First-principles data

| Compound | Symmetry | Case | Functional | Remark | Result |
|---|---|---|---|---|---|
| Pd9Ta2V | P4/mmm, No. 123 | neutral Pd monovacancy (site 2 of 4), cell size N_atoms = 24 | HSE06 | not the ground state | net spin moment of the cell 6.984 μB; largest spin moment on one atom 2.555 μB |
| As3B2In2Sb | Cm, No. 8 | - | r²SCAN+SOC | - | density of states within about 0.4 eV of the Fermi level 0.141 states/eV per atom |